Compound; Symmetry; Theory; Remark; Calculated smallest valence-to-conduction band separation at the same k-point [eV]; Calculated band gap in the presence of spin-orbit coupling [eV]
CaSmAlTiO6; Pc, No. 7; HSE06; 4f levels left out; 4.96; 4.94